1. (110)-oriented Ca5Au4In surface (No. 123), 10.1 Å film: hybrid DFT (HSE06) (remark: doubtful: it includes the strain energy of another functional's geometry) surface energy 0.58 J/m^2
2. (110)-oriented HfFe2Ge surface (No. 225), 4.2 Å film: MACE-MPA-0 (machine-learned potential) surface energy 1.76 J/m^2
3. (11-20)-oriented BaNbRhO6 surface (No. 149), 5.3 Å film: DFT (LDA) (remark: doubtful: it includes the strain energy of another functional's geometry) surface energy 0.91 J/m^2
4. (100)-oriented Ca3Pd2 surface (No. 127), 15.4 Å film: DFT-PBEsol surface energy 0.85 J/m^2
5. ZrCuGa (P-6m2), (11-20) surface, 4.1 Å film: DFT (r2SCAN) surface energy 1.89 J/m^2
6. (11-20)-oriented AlNbCN surface (No. 156), 4.8 Å film: DFT-PBEsol surface energy 1.76 J/m^2
7. (010)-oriented Ag3SiTe4 surface (No. 31), 7.6 Å film: HSE03 (remark: doubtful: it includes the strain energy of another functional's geometry) surface energy 0.11 J/m^2
8. (110)-oriented Zn2OSe surface (No. 122), 3.6 Å film: SevenNet-l3i5 (machine-learned potential) surface energy 0.26 J/m^2